Crystal	Symmetry	Theory	Calculated band gap [eV]
SnGeSeTe	#26	GW (G0W0 from PBE)	0.7